| Compound | Symmetry | Case | Functional | Remark | Result |
|---|---|---|---|---|---|
| indium monoantimonide | F-43m | glide on (111) with slip vector 1/6[11-2], slip between the narrowly spaced planes (glide set), 3% out-of-plane compression, p–V-type work against that constant normal stress counted | r2SCAN | - | slip vector length 2.676 Å |
| one Y atom on free-standing graphene with a divacancy whose 4 rim atoms each carry one H | - | - | r2SCAN+rVV10 | not checked against measurements | barrier to pass through the sheet from where it lands 1.84 eV; barrier to pass through the sheet from its deepest site 2.13 eV |
| the reaction SiHCl2* → SiCl2* + H* on Ru(0001) | - | - | rev-vdW-DF2 | this method missed its lab check | activation barrier from the adsorbed reactant 0.00 eV |
| reaction MoHCp2* → MoH(Cp)* + (Cp)* on Si-terminated Mo3Si(110) | - | - | r2SCAN+rVV10//rev-vdW-DF2 | the same calculation in rev-vdW-DF2 missed its lab check | activation barrier from the adsorbed reactant 0.20 eV |
| short-circuited WN/wz-Al0.67Sc0.33N/WN heterostructure (W-terminated electrodes, all layers (0001)-oriented) | - | 8 cation planes thick, ordered alloy with zigzag chains of the rarer cation, NiAs-type WN strained to fit the film, abrupt single-domain model, planes counted from the interface that the polarization points away from | r2SCAN+rVV10 | not checked against measurements | density of states at the Fermi level in cation plane 7 0.014 per eV per cation; density of states at the Fermi level in cation plane 8 0.10 per eV per cation |
| TaCl5 adsorbed on the fluorinated α-Al2O3(0001) surface with a bridging F density of 15.3 nm⁻² | - | molecular adsorption, coverage 0.73 nm⁻² | ωB97M-V//r2SCAN+rVV10 | not checked against measurements | adsorption energy (negative if bound) -0.43 eV |
| atomic F adsorbed on dried amorphous SiO2, with strained, exposed Si and 1.4 free OH per nm² | - | coverage 0.69 per nm² | r2SCAN+rVV10 | one small patch, and a learned potential made the glass; the surface is metastable, as it has a lower form | deformation energy of the surface 2.75 eV; interaction energy of the deformed adsorbate and surface -5.88 eV; nonlocal dispersion term of the adsorption energy -0.06 eV; zero-point energy change on adsorption 0.07 eV; highest harmonic wavenumber of the adsorbate 907 cm-1 |
| the gas-phase dissociative ionization e⁻ + GeCl2(CO) → GeCl(CO) + Cl⁺ + 2 e⁻ | - | - | PBE0-D3(BJ)//ωB97X-D3(BJ) | not checked against measurements | thermochemical threshold energy at 0 K 16.58 eV |
| aqueous cleavage of the Si-Si bond of Si(AsH2)(SiH3)(OH)-SiH3 (a cluster model of silicon with arsenic) by HF | - | explicit solvation by 3 further H2O, 1 mol dm⁻³ etchant, by an associative mechanism | PBE0-D3(BJ)/SMD//B3LYP-D4 | this method missed its lab check | Gibbs energy barrier at 25 °C (largest rise from the reactants or any minimum reached first) 97.9 kJ/mol; log10 of the Eyring rate per bond in s⁻¹ (25 °C, 1 mol/L of etchant) -4.4 |
| indium gallium zinc oxide | P2/m | complex of a Zn monovacancy and an interstitial H atom, Ga and Zn ordered in rows, charge -1, atom: O with 2 Ga at 1.85 Å and 1 Zn at 2.17 Å, 2.0 Å from the defect | HSE06 ΔSCF on r2SCAN geometries | such values missed their lab check | core-level O 1s binding-energy shift (relative to the same site in the perfect crystal) -1.03 eV; core-level O 1s binding-energy shift (relative to the mean over O's sites in the perfect crystal) -0.76 eV |
| R-type BN bilayer whose stacking order changes from Ab Bc to Ab Ca as one layer slides over the other | - | εxx = εyy = +4%, atomic planes listed from the bottom, A/B/C for anions and a/b/c for cations | optB86b-vdW | the same calculation in r2SCAN+rVV10 missed its lab check; sensitive to the choice of valence shells | width of a shear domain wall (Frenkel-Kontorova model) 6.21 nm |
| the reaction cyclo[CH(SiI3)CHCHCHCH]* → cyclo[CH(SiI2)CHCHCHCH]* + I* on Si-terminated hexagonal MoSi2(10-11) | - | - | optB88-vdW//rev-vdW-DF2 | the same calculation in rev-vdW-DF2 missed its lab check | activation barrier from the adsorbed reactant 0.57 eV; energy of the transition state relative to the gas-phase reactant -1.13 eV |
| tetragonal rutile tin(IV) oxide | - | Ti incorporated on the Sn sublattice, neutral defects at 1e20 cm⁻³ | HSE06 (partly with r2SCAN force constants) + T-matrix and Boltzmann transport | the same calculation in r2SCAN missed its lab check | mean phonon-defect scattering rate (1.5 THz) 0.33 ns⁻¹; mean phonon-defect scattering rate (2 THz) 1.0 ns⁻¹; mean phonon-defect scattering rate (3 THz) 7.7 ns⁻¹; mean phonon-defect scattering rate (4 THz) 14 ns⁻¹; mean phonon-defect scattering rate (6 THz) 39 ns⁻¹; mean phonon-defect scattering rate (8 THz) 71 ns⁻¹ |
| Ti2ZrO | Cmmm | r2SCAN cell and atomic positions, with b > a > c | PBEsol | - | product ρλ of resistivity and mean free path (constant mean free path, along a) 11.7 ×10⁻¹⁶ Ω m²; product ρλ of resistivity and mean free path (constant mean free path, along b) 12.5 ×10⁻¹⁶ Ω m²; product ρλ of resistivity and mean free path (constant mean free path, along c) 19.4 ×10⁻¹⁶ Ω m²; product ρλ of resistivity and mean free path (constant mean free path, from the conductivity's mean over directions) 13.8 ×10⁻¹⁶ Ω m² |
| TaPbSe2 | P-6m2 | crystal structure from r2SCAN | r2SCAN + SOC | the lattice has imaginary phonons at 295 K in one or more functionals | product ρλ of resistivity and mean free path (constant mean free path, along a) 16.1 ×10⁻¹⁶ Ω m²; product ρλ of resistivity and mean free path (constant mean free path, along c) 50.4 ×10⁻¹⁶ Ω m²; product ρλ of resistivity and mean free path (constant mean free path, from the conductivity's mean over directions) 20.9 ×10⁻¹⁶ Ω m² |
| the aqueous conversion of [Sc(HPO4)(H2O)5]⁺ (pentagonal bipyramidal, singlet, ligand bound by 2 phosphoryl O, protonated at phosphoryl O) to [Sc(HPO4)(H2O)6]⁺ (capped trigonal prismatic, singlet, ligand bound by 1 phosphoryl O, protonated at phosphoryl O) | - | balanced by liquid water; ligand, in any protonation state: phosphate | ωB97M-V/SMD//B3LYP-D4 with no outer waters | not checked against measurements | standard Gibbs energy change at 25 °C 10.3 kJ/mol |
| reaction OsI4(g) + e⁻ → OsI3⁻(g) + I(g) | - | - | PBE0-D3(BJ)//ωB97X-D3(BJ) | not checked against measurements | thermochemical threshold energy at 0 K -0.85 eV |
| silicon-rich hydrogenated amorphous silicon nitride (SiN:H) with 13% H (modelled as Si52N56H16) | - | reaction Si-N + H2 → Si-H + H-N of one molecule with one Si-N bond, at one 1.79 Å bond picked for a low product, with the attacked Si bonded to 3 N and 1 Si, and the leaving N to 3 Si at angles of 111° and 128° to the bond | r2SCAN on r2SCAN+rVV10 geometries | barely checked against measurements; the glass is a bond-switching model; probably about 0.2 eV too low, to judge by coupled cluster on molecules | transition-state energy (relative to the free gas and the empty glass) 1.97 eV; activation barrier (from the molecule's lowest state beside the bond) 1.70 eV |
| gas-phase reaction Ge(Me-amd)2 + H2O → Ge(OH)(Me-amd) + HMe-amd | - | Me-amd: N,N'-dimethylacetamidinato | PBE0-D3(BJ) | not checked against measurements; the barrier from the reactants' complex may be much higher | activation enthalpy at 298 K (one step, from separated reactants) 47.3 kJ/mol; activation entropy at 298 K and 1 bar (one step, from separated reactants) -176 J/(mol K) |
| cubic gallium monoarsenide | - | Ga monovacancy, charge 0, spin 3/2, about C3v symmetry, nucleus: Ga with 4 As at 2.45 to 2.47 Å, 4.63 Å from the atom with the most spin, mean of 6 alike | PBEsol on HSE06 geometries | not a gapped ground state in this method; the isotropic part lacks core polarization | isotropic ⁶⁹Ga hyperfine coupling a -1.42 MHz; axial ⁶⁹Ga hyperfine coupling b (A∥ = a + 2b) 2.13 MHz |
| TiN(111), with a full layer of O in the places of the next N, and H on one O in three, carrying the product of O-H* + RuCp2 → O-Ru(C5H5)* + CpH | - | reaction Ru(C5H5)* + H2 → RuH* + CpH, 0.93 nm² cell | optB88-vdW//r2SCAN+rVV10 | not checked against measurements; a higher saddle may lie on the way; an unconfirmed saddle; its electronic state is in doubt; the saddle covers only an earlier part of the step | activation barrier (from the adsorbed state) 1.95 eV; transition-state energy (relative to the separated reactants) 1.82 eV |
| zirconium(IV) oxide | Pca21 | Ag incorporated on the Zr sublattice | HSE06 | - | highest stable charge 1 e; lowest stable charge -3 e |
| amorphous In-Ga-Zn oxide (In:Ga:Zn = 1:3:2) | - | O atom (bonded to 2 In, 1 Ga and 1 Zn; to 1 In, 1 Ga and 1 Zn without the defect; 2.50 Å from the defect) at interstitial H (charge -1; as a hydroxyl; nearest metals Ga at 2.4 Å, Zn at 2.6 Å, In at 2.9 Å, Zn at 3.0 Å and Zn at 3.0 Å) | LAK on r2SCAN geometries | such values missed their lab check; a learned potential made the glass; metals trap two of the electrons, and in HSE06 such forms are almost never as stable as charge +1; includes a lasting rearrangement of the glass | quadrupole coupling C_Q of ¹⁷O 2.23 MHz |
| gas-phase electron-impact dissociative ionization NiPr2 + e⁻ → CH3⁺ + CH3CHNCH(CH3)2 + 2e⁻ | - | parent molecule: diisopropylaminyl radical | ωB97M-V//ωB97X-D3(BJ) | not checked against measurements | thermochemical threshold energy at 0 K 10.53 eV |
| Si dangling bond with three Si back-bonds in the near-interface region of Si(001) covered by Si2N2O | - | 1.0 Å into the Si from interface 2, total charge -1, reaction: Si-H + H in a bond of the channel → bare Si + H2 | HISS | one path at one site in one model; the bonds that change differ from those named; the same calculation in HSE06 missed its lab check | forward barrier 2.20 eV |
| Ti on Si's site in a stack of amorphous SiO2 between Ru(0001) electrodes with 1.1 more O per nm² | - | 2.6 Å from the electrode's outer plane at interface 1, at a site bonded to 4 O, 10.5×10¹³ per cm² | r2SCAN | one site in one model | number of Bader electrons that the electrode gains from the defect 0.01; length of the Ti atom's shortest bond, to O 1.77 Å; Bader charge of the Ti atom 2.24 e |
| the reaction MoOCl4* → MoOCl3* + Cl* on Mo(321) precovered with 10.8 O per nm² | - | 1.11 nm² cell | harmonic transition-state theory on RPBE//rev-vdW-DF2 | the layer rearranges into a higher form than its reference, and a lower one may exist; it may split as it lands; the barrier may be too high, as the path starts above the reactants' lowest state; may be too fast, as any rise to the separated fragments isn't counted | log10 of the forward rate constant in s⁻¹ (200 °C) 6.1; log10 of the forward rate constant in s⁻¹ (300 °C) 7.3; log10 of the forward rate constant in s⁻¹ (400 °C) 8.1 |
| gaseous SiCl2(NCMe) | - | name: (acetonitrile)dichlorosilicon | ωB97M-V without VV10//ωB97X-D3(BJ) | not checked against measurements | mean static electronic polarizability 14.0 Å³ |
| elementary step CHCHCHC* + * → CHCHC* + CH* on Al-terminated RuAl(100) | - | - | rev-vdW-DF2 | - | C-C distance in the transition state (breaking bond) 2.47 Å; magnitude of the transition state's imaginary frequency (rigid slab) 222 cm-1; net Bader charge on the adsorbate in the transition state -3.71 e; zero-point correction to the forward barrier -0.13 eV |
| single Pt self-adatom on Pt(111) under 3% biaxial compression | - | - | transition-state theory on r2SCAN+rVV10 | not checked against measurements; the program warned about an electronic state | rate per path of hopping in the easiest direction (25 °C) 2.9e+07 s⁻¹; rate per path of hopping in the easiest direction (100 °C) 2.7e+08 s⁻¹; rate per path of hopping in the easiest direction (250 °C) 3.5e+09 s⁻¹; rate per path of hopping in the easiest direction (400 °C) 1.4e+10 s⁻¹ |
| Pd-doped Cu Σ5 (310)[001] symmetric tilt grain boundary (fcc) | - | on a Cu site at a distance of 1.6 Å from the grain boundary plane, 1 solute atom per 0.81 nm² of boundary | r2SCAN | this method missed its lab check | segregation energy from a substitutional site in bulk Cu (negative if bound) -0.08 eV |
| surface step RhCl3* + H* → RhCl2* + HCl* on the (111) face of rhodium | - | - | rev-vdW-DF2 | this method missed its lab check; only an estimate, as no saddle converged | activation barrier from the separately adsorbed reactants 1.29 eV |